{"compound": "uncovered amorphous HfO2 surface", "system": "etch step *Hf + *OH + HBr(g) → *Hf-Br + H2O(g) (HBr turning OH into H2O; once the site has reacted with 1 HBr), 1.19 nm² cell", "method": "r2SCAN+rVV10", "remark": "one patch of a glass that a learned potential made", "r(Hf-Br) at the TS, bond formed [angstrom]": 3.12, "r(O-H) at the TS, bond formed [angstrom]": 1.25, "r(Br-H) at the TS, bond broken [angstrom]": 1.65, "O–Hf separation at the saddle point (shortest of 3 bonds broken in the reaction) [angstrom]": 2.26, "length of the longest of 3 scissile O-Hf bonds in the transition-state geometry [angstrom]": 2.67, "lower bound on the magnitude of the transition-state imaginary frequency [cm-1]": 235}